Computed values

SOGGA run on (110) Ti3WNi2 surface in P4/mmm, film thickness 8.7 Å finished: density of states within about 0.2 eV of the Fermi level = 1.391 states/eV per atom
r2SCAN+rVV10 run on Ni2Cu in I41/amd finished: net magnetic moment = 0.39 μB/atom
DD-PBE0 run on Cs2AgNbS4 in P-1, Pb(Ag), site fraction 1/4 finished: calculated gap between filled and empty levels = 1.980 eV, net spin moment of the cell = 1 μB, largest spin moment on one atom = 0.268 μB
DFT-LDA run on La2Rh3Zn in R-3m finished: density of states within about 0.4 eV of the Fermi level = 0.477 states/eV per atom
r2SCAN meta-GGA run on PdCu2Al in F-43m finished: density of states within about 0.2 eV of the Fermi level = 0.307 states/eV per atom, mean Fermi velocity = 11.03 10⁵ m/s
HSE06 hybrid DFT run on InAs, Nb(In), x_Nb = 12.5% finished: calculated widest gap near the Fermi level = 0.200 eV, calculated gap between filled and empty levels = 0.200 eV, net spin moment of the cell = 2 μB, largest spin moment on one atom = 1.369 μB; vs experiment: undoped InAs (zincblende, F-43m): band gap 0.36 eV (300 K, direct)
DFT (PBEsol) run on Pd2AgCu5 in I4/mmm, neutral Pd vacancy, 32-atom cell finished: density of states within about 0.4 eV of the Fermi level = 0.343 states/eV per atom
PET-MAD-S 1.6+D3(BJ) (machine-learned potential) run on Hf5SSe8Te in Cm, free-standing 2D crystal, 2 ML finished: cleavage energy = 0.34 J/m2
HSE06 hybrid DFT run on NaSrTa2O6 in Cmmm, V(O)^0 (site 2 of 3), 30-atom simulation cell finished: density of states within about 0.4 eV of the Fermi level = 0.197 states/eV per atom
r2SCAN meta-GGA run on Rb4GaI5 in I4 finished: mean electron effective mass = 0.65 m_e
optB88-vdW run on Ba6ZrO8 in I4/mmm, K(Ba), site fraction 1/12 (remark: doubtful: the moment doesn't fit the electron count, so bands are partly filled on this k-mesh) finished: calculated widest gap near the Fermi level = 2.776 eV, calculated gap between filled and empty levels = 0.000 eV
OFR2 run on CdPtRh2O6 in Cmmm finished: density of states within about 0.4 eV of the Fermi level = 0.635 states/eV per atom